WPd6In (P4/mmm) was studied in r²SCAN, where its magnetization equals 0.069 T and its P(E_F) equals 42 %. HfPtIn (P-62c) was studied in r²SCAN, where its abs(C_Q) for In equals 133 MHz and its frequency of the uppermost In NQR line equals 21.9 MHz. CoCr2GeO6 (R3) was studied in r2SCAN+U, where its magnetization equals 0.36 T. CsMnIO6 (P312) was studied in r²SCAN, where its average Bader charge of Cs equals 0.93 e, its average Bader charge of Mn equals 1.98 e, its average Bader charge of I equals 3.58 e and its average Bader charge of O equals -1.08 e. SrZnGaAl2 (Imm2) was studied in r²SCAN, where its average Bader charge of Sr equals 1.33 e, its average Bader charge of Zn equals -0.49 e, its average Bader charge of Ga equals -1.52 e and its average Bader charge of Al equals 0.34 e. Cr₄Rh₄Ir₅ (I4/m, no. 87) was studied in r²SCAN, where its largest spin magnetic moment in an atom-centered sphere equals 2.61 μB and its E(best non-AM order) − E(best AM order) equals -203 meV per magnetic atom. CoRh₂TiO₆ (R3, no. 146) was studied in r2SCAN+U, where its abs(C_Q) for Ti equals 13.2 MHz and its frequency of the uppermost Ti NQR line equals 2.83 MHz. Ba₂Pd₂SbAs (P6̄m2, no. 187) was studied in r2SCAN+rVV10, where its Pd–As nearest-neighbor distance equals 2.58 Å, its Pd–Sb nearest-neighbor distance equals 2.58 Å and its Ba–Pd nearest-neighbor distance equals 3.42 Å. Within r²SCAN, V₂W₂Mo₃ (C2/m, no. 12) is found to have a stiffness coefficient c44 of 93.9 GPa, a stiffness coefficient c55 of 107 GPa, a stiffness coefficient c66 of 87.5 GPa, a stiffness coefficient c15 of -30.6 GPa, a stiffness coefficient c25 of 1.8 GPa and a stiffness coefficient c35 of 26.4 GPa. Within r²SCAN, NbP2O7 (P21) is found to have a site-projected magnetic moment of Nb of 0.49 μB. Within r²SCAN, Hf₃NiRhPdAl₃ (P6̄, no. 174) is found to have a small-sphere absorption in water over the 400–700 nm range of 13 μm²/μm³ and a small-sphere absorption in water over the 700–1350 nm range of 4.0 μm²/μm³. Within r²SCAN, TaNb₃N (P2/m, no. 10) is found to have a width of the photon-energy range with hyperbolic dispersion of 0.00 eV and an avg. Im ε_inter for λ from 800 to 2500 nm of 44. Rb₃CeHo₂S₆ (C2/m, no. 12) was studied in r2SCAN+rVV10, where its splitting between the top valence band and the next same-spin band equals 1.98 eV and its splitting between the highest spin-up and highest spin-down valence states equals 1.95 eV. pyrochlore KOs₂O₆ was studied in HSE, where its largest magnitude of the magnetisation integrated over one Os-centred atomic sphere equals 0.98 μB. Cu₅Ag₄ (I4/mmm, no. 139) was studied in r²SCAN, where its heat of formation equals 0.0 eV per atom. Ag₅Ga (C2/m, no. 12) was studied in r²SCAN, where its unscreened plasma energy of the conduction electrons equals 7.72 eV, its minimum Drude plasma frequency over polarization directions equals 7.56 eV, its localised surface plasmon Q factor (−ε_1/ε_2) for 633 nm light equals 1.9, its α_s (opaque sample) equals 17 %, its daylight transmittance of a 10 nm film equals 36 % and its width of the photon-energy range with hyperbolic dispersion equals 0.00 eV.